With RPBE, we obtain for interstitial F at the Σ5 (310)[001] symmetric tilt grain boundary in θ-CuAl2 (one solute atom per 0.91 nm²) (remark: not checked against measurements) a segregation energy at the most stable site, relative to an interstitial site in bulk CuAl2 (negative = favourable) of -0.07 eV.